DFT results

The Si vacancy in zinc-blende Si0.5Ge0.5 (an ordered alloy, charge -3, spin 1/2, about C2v symmetry, nucleus: Si with 4 Ge at 2.41 to 2.47 Å, 2.47 Å from the atom with the most spin, mean of 2 alike) was studied in HSE06 (remark: the isotropic part lacks core polarization), where its ²⁹Si A-tensor principal component of least magnitude equals -47.8 MHz, its median-magnitude eigenvalue of A(²⁹Si) equals -49.8 MHz and its largest-magnitude principal component of A(²⁹Si) equals -70.4 MHz. A Ti interstitial defect in silicon-I (charge +1, spin 3/2, about Td symmetry, nucleus: Si with 4 Si at 2.33 to 2.42 Å and 1 Ti at 2.47 Å, 2.47 Å from the atom with the most spin, mean of 4 alike) was studied in HSE06 (remark: the isotropic part lacks core polarization), where its ²⁹Si A-tensor principal component of least magnitude equals 7.53 MHz, its median-magnitude eigenvalue of A(²⁹Si) equals 10.5 MHz and its largest-magnitude principal component of A(²⁹Si) equals 10.5 MHz. Within HSE06, a Ge atom occupying a Si lattice site adjacent to the C vacancy in 4H-silicon carbide (4H polytype, charge -1, spin 1/2, on the hexagonal site of C and the hexagonal site of Si, about C1 symmetry, nucleus: Si with 3 C at 1.91 to 2.02 Å and 1 Si at 2.56 Å, 2.96 Å from the atom with the most spin) (remark: the isotropic part lacks core polarization) is found to have a ²⁹Si A-tensor principal component of least magnitude of 9.83 MHz, a median-magnitude eigenvalue of A(²⁹Si) of 15.7 MHz and a largest-magnitude principal component of A(²⁹Si) of 16.2 MHz. A vacancy of O next to interstitial H in HfSiO4 (I41/amd) (charge 0, spin 1/2, about Cs symmetry, nucleus: Si with 1 H at 1.47 Å and 3 O at 1.62 Å, 3.18 Å from the atom with the most spin) was studied in HSE06 (remark: this charge is never the stable one; the isotropic part lacks core polarization), where its ²⁹Si A-tensor principal component of least magnitude equals -319 MHz, its median-magnitude eigenvalue of A(²⁹Si) equals -319 MHz and its largest-magnitude principal component of A(²⁹Si) equals -349 MHz. Within HSE06, an O atom occupying a N lattice site adjacent to the N vacancy in β-silicon nitride (charge -1, spin 1/2, on the N site with 3 Si at a mean 1.73 Å and the N site with 3 Si at a mean 1.74 Å, about Cs symmetry, nucleus: Si with 2 N at 1.90 to 1.91 Å and 2 Si at 2.33 Å, with the most spin) (remark: the isotropic part lacks core polarization) is found to have a ²⁹Si A-tensor principal component of least magnitude of -181 MHz, a median-magnitude eigenvalue of A(²⁹Si) of -182 MHz and a largest-magnitude principal component of A(²⁹Si) of -392 MHz. Within HSE06, a Ge atom occupying a Si lattice site in sinoite (disilicon dinitride oxide) (charge -1, spin 1/2, about C1 symmetry, nucleus: Si with 1 O at 1.61 Å and 3 N at 1.73 to 1.75 Å, 2.99 Å from the atom with the most spin) (remark: this charge is never the stable one; the isotropic part lacks core polarization) is found to have a ²⁹Si A-tensor principal component of least magnitude of 9.28 MHz, a median-magnitude eigenvalue of A(²⁹Si) of 12.1 MHz and a largest-magnitude principal component of A(²⁹Si) of 12.4 MHz. Within HSE06, B on Si's site in α-quartz SiO2 (P3221) (charge 0, spin 1/2, about C1 symmetry, nucleus: Si with 4 O at 1.61 to 1.62 Å, 3.54 Å from the atom with the most spin) (remark: the isotropic part lacks core polarization) is found to have a ²⁹Si A-tensor principal component of least magnitude of 0.85 MHz, a median-magnitude eigenvalue of A(²⁹Si) of 2.04 MHz and a largest-magnitude principal component of A(²⁹Si) of 2.17 MHz.